Calculated properties

DFT-HSE06 predicts that Ir1 Ti2 (I4/mmm) has an enthalpy of formation of -0.85 eV/atom.